Simulation summary

According to PBEsol ΔSCF on r2SCAN+rVV10 geometries, a surface W atom (bonded to 2 O and 10 W, and to O of the adsorbate; 1.1 Å below the adsorbate-free surface's top heavy atom) beside the adsorbed product of the step MeOH → OMe* + H* (MeOH dissociates at a bond to H) on O-covered W(110) (0.50 ML, threefold sites, 2×1) (coverage 0.88 per nm²) (remark: its lab check passed, but had no case like this; the product may have lower forms) has an EB(W 4f7/2) (EF = 0, calibrated to one experimental line) of 31.89 eV and a binding energy offset of the tungsten 4f7/2 photoemission peak from the substrate's own peak of 0.50 eV.